Simulation summary

crystal	symmetry	system	method	MLIP-BTE fraction of phonon thermal conductivity arising from intermode tunneling at 300 K [%]	proportion of heat-carrying phonon scattering due to 4-phonon interactions at 300 K (Peierls-Boltzmann equation, machine-learning force field) [%]	phonon MFP at 50% of cumulative κ_L at 300 K from the Boltzmann transport equation with an MLIP [nm]	lattice contribution to the a-axis thermal conductivity at 300 K (MLFF + BTE) [W/m-K]	BTE-calculated LTC along the b axis at 300 K using a machine-learning force field (MLFF) [W/m-K]	c-axis phonon thermal conductivity κ_ph at T = 300 K (Boltzmann transport equation, MLFF) [W/m-K]
SnAl2Se	I-42d	temperature: 300	Boltzmann equation in PET-MAD, on a structure that the potential relaxed and DFT didn't	1.00	14.0	162.4	9.13	9.13	7.81
Mo2VLiSe6	P63/mcm	temperature: 300	Boltzmann equation in PET-MAD, on a structure that the potential relaxed and DFT didn't	2.32	4.2	51.9	16.74	16.74	0.89
Al4AgKCs2O8	P-1	temperature: 300	Boltzmann equation in PET-MAD, on a structure that the potential relaxed and DFT didn't	33.86	12.3	2.7	1.67	0.49	1.53
NiHgO2	R-3m	temperature: 300	Boltzmann equation in PET-OMat, on a structure that the potential relaxed and DFT didn't	0.66	7.7	66.6	13.95	13.95	28.23
ordered Ge0.5Si0.5	P-3m1	temperature: 300	Boltzmann equation in PET-MAD, on a structure that the potential relaxed and DFT didn't	0.72	6.0	119.3	46.40	46.40	21.14
Mo3Y2O12	C2/c	temperature: 300	Boltzmann equation in PET-MAD, on a structure that the potential relaxed and DFT didn't	41.00	9.0	3.0	1.34	1.34	1.29
Pt4Y4O13	Imm2	temperature: 300, grain: 50	Boltzmann equation in PET-MAD, on a structure that the potential relaxed and DFT didn't	4.02	7.3	82.1	11.53	8.86	9.00
Pd3CuO4	Pnnm	temperature: 300	Boltzmann equation in PET-MAD, on a structure that the potential relaxed and DFT didn't	1.00	8.0	112.0	35.38	32.44	40.11
RbPaO3	Pm-3m	temperature: 300	Boltzmann equation in PET-MAD, on a structure that the potential relaxed and DFT didn't	8.68	22.2	6.8	3.99	3.99	3.99
Sn8Ge	Immm	temperature: 300	Boltzmann equation in PET-MAD, on a structure that the potential relaxed and DFT didn't	1.83	17.4	176.6	1.78	4.69	4.29
Cu2La4Ag2Tl2Te9	C2/m	temperature: 300	Boltzmann equation in PET-MAD, on a structure that the potential relaxed and DFT didn't	45.61	18.5	2.0	0.22	0.41	0.29
Pt3Ca2O8	R-3m	temperature: 300	Boltzmann equation in PET-MAD, on a structure that the potential relaxed and DFT didn't	1.00	3.0	100.2	25.94	25.94	13.48